A 2D form of zirconium tin sulfide (ZrSnS₄) in P2/m, no. 10 (2-layer stack) was studied in PBE+D3(BJ), where its CBM depth below vacuum equals 6.35 eV.